Calculated properties

When gaseous RuOCl3 (name: trichlorooxoruthenium) is calculated with ωB97X-D3(BJ), the largest Cl–Ru–O bond angle is 119 deg.